DFT results

scalar-relativistic CCSD(T) gives an isolated pair of neutral Zn and Ga atoms (lowest electronic state found, relative to the separate atoms) (remark: not checked against measurements; less sure, as one determinant describes the pair poorly) a two-body interaction energy at 0.9 Å separation of 171.1 eV.